r²SCAN run on intermetallic ZrIrAl (Pnma) finished: unscreened plasma frequency = 3.43 eV, root-mean-square Fermi velocity = 3.94 ×10⁵ m/s, ρ·λ = 17.6 ×10⁻¹⁶ Ω m², minimum plasma frequency = 2.76 eV, ωp,max = 3.79 eV, ρ × λ (best axis) = 14.4 ×10⁻¹⁶ Ω m²